Calculated properties

- Hf3ZrNi4Ga2Sb2 in C2, -2.4% uniaxial strain along [001]: HSE longest distance from Sb to its first shell of neighbours 2.567 Å, mean transverse strain 0.601 %